TiAl3Co2Cu4 in Amm2, orthorhombic was studied in PBEsol+DMFT, where its maximum long-time d-shell magnetic moment in the paramagnetic phase equals 0.337 Bohr magnetons, its largest instantaneous d-electron local moment equals 1.611 Bohr magnetons and its m*/m_band equals 1.461. Within r2SCAN meta-GGA, SrSbS2I in P2_1/m, monoclinic is found to have a V/N of 34.5 Å3/atom. Within HSEsol+SOC, the (001) surface of PtBiS in P213 (6.3 Å film) is found to have an IP of 4.94 eV. Y replacing Ca (Y_Ca) in ordered Ba0.5Ca0.5 in R-3m, rhombohedral (1 in 16) was studied in r2SCAN+SOC, where its average DOS within approximately ±0.4 eV of the Fermi level equals 1.442 states/eV per atom. The (11-20) surface of Sn2Ge3SeTe4 in R3m (4.3 Å film) was studied in DFT (PBEsol), where its E_surf equals 0.28 J/m2. Within HSE06+D3(BJ), a neutral C vacancy (V_C) in Y2CI2 in R-3m, rhombohedral (35-atom cell) is found to have a calculated maximum bandgap in the neighbourhood of the Fermi energy of 0.862 eV and a calculated E_gap (HOMO-LUMO) of 0.000 eV. VWCo2Ge2 in Pmn2_1, orthorhombic was studied in r2SCAN+rVV10, where its V/N equals 12.8 Å3/atom. Within r2SCAN meta-GGA, La2Y2BiSb in Imma, orthorhombic is found to have a V/N of 32.1 Å3/atom. Within SG4, L10 VRh is found to have an average DOS within approximately ±0.4 eV of the Fermi level of 1.107 states/eV per atom. Within HSE06 hybrid DFT, P substituting for S in Pb4SnSSe4 in R3m (1 in 4) (remark: doubtful) is found to have a ΔE_sub of 1.65 eV. PoGa2Se4 in I4/m, tetragonal was studied in PET-MAD-S 1.6 (machine-learned potential) (remark: without LO-TO splitting), where its highest phonon wavenumber at q = 0 (without LO–TO splitting) equals 278 cm-1. Within DFT (PBEsol), LaPd6Te2 in I4mm, tetragonal is found to have a bulk modulus B of 104 GPa. Within WC, a slab cut parallel to the (010) plane of Mn2Ag2AlS6 (about 10 Å thick (on the ordered crystal's own axes)) is found to have an electron work function of 5.39 eV. MgLa4Cu in P4/mmm was studied in HSE06 hybrid DFT, where its average DOS within approximately ±0.4 eV of the Fermi level equals 0.997 states/eV per atom. Within r2SCAN meta-GGA, Ru replacing Ag (Ru_Ag) in AgAlO2 in Pna2_1, orthorhombic (1 in 8) is found to have a largest single-site spin moment (m_max) of 2.413 Bohr magnetons. Within r2SCAN meta-GGA, SnSeTe in P2_1/m, monoclinic is found to have an average DOS within approximately ±0.4 eV of the Fermi level of 0.243 states/eV per atom. The (100) surface of CaRhGa3 in I4mm, tetragonal (6.3 Å film) was studied in r2SCAN+rVV10, where its average DOS within approximately ±0.2 eV of the Fermi level equals 0.614 states/eV per atom. CaRh2GaSi in I4mm, tetragonal was studied in SevenNet-l3i5 (machine-learned potential), where its ΔE_f equals -0.87 eV/atom. Cs4K3RbHg4Te4 in P222, orthorhombic was studied in revM06 (remark: doubtful: it includes the strain energy of another functional's geometry), where its energy of mixing ΔE_mix (reference states: CsRbHgTe and CsKHgTe, both in space group P4222) equals 4.313 meV/atom. The (110) surface of NbAlC in P4/nmm (11.1 Å film) was studied in BLYP, where its average DOS within approximately ±0.2 eV of the Fermi level equals 0.477 states/eV per atom. Within HSE06 hybrid DFT, a neutral interstitial N atom (N_i) in TiTaAl4 in Cmcm, orthorhombic (36-atom cell) is found to have an average DOS within approximately ±0.4 eV of the Fermi level of 0.350 states/eV per atom. The (100) surface of Fe7Si in I4/mmm, tetragonal (9.8 Å film) was studied in DFT-LDA, where its average DOS within approximately ±0.2 eV of the Fermi level equals 0.990 states/eV per atom, its spin polarization ratio near the Fermi energy equals 8.15 % and its largest single-site spin moment (m_max) equals 2.371 Bohr magnetons. Within r2SCAN+rVV10, a nanosheet of ordered HfS1.4Se0.6 is found to have an IP of 6.32 eV. Within HSE06 hybrid DFT, the (110) surface of TaRuO4 in I4_1md, tetragonal (7.2 Å film) is found to have a net magnetic moment μ of 0.17 μB/atom.